Crystal  Case  Theory  Remark  Result
polar o-phase (Pca21) HfO$_2$ (011) film with 8 layers of metal ions and vacuum on both sides  P ∥ c, 1 × (O → NH) per face, 37 Å² cell  HSE06 on r2SCAN+rVV10 geometries  not checked against measurements; it may have no barrier to the lower form; sensitive to the arrangement of H; only metastable  vacuum level at the polarization's positive face minus that at its negative face -1.37 eV
polar o-phase (Pca21) ZrO$_2$ (111) film with 5 layers of metal ions and vacuum on both sides  P ∥ c, 4 × (O → NH) per face, 46 Å² cell  r2SCAN on r2SCAN+rVV10 geometries  not checked against measurements; sensitive to the arrangement of H  vacuum level at the polarization's positive face minus that at its negative face -1.27 eV
polar o-phase (Pca21) Hf$_{0.5}$Zr$_{0.5}$O$_2$ (101) film with 8 layers of metal ions and vacuum on both sides  polarization along c, alternating Hf and Zr planes, 1 F⁻ adsorbed on the positive surface and as many H⁺ on the negative surface per 37 Å² cell  r2SCAN+rVV10  not checked against measurements; sensitive to the arrangement of H  vacuum level at the polarization's positive face minus that at its negative face 0.84 eV; change in ionisation energy from the bare film (from the bulk band edge, mean of both faces) -0.09 eV